formula; functional; shortest interfacial C–Ir bond, adsorbate C to surface Ir [Å]; longest intra-adsorbate C-C bond length [Å]; intra-adsorbate C–H bond length [Å]
CHCCHCC adsorbed on Ir(100); rev-vdW-DF2; 1.97; 1.46; 1.10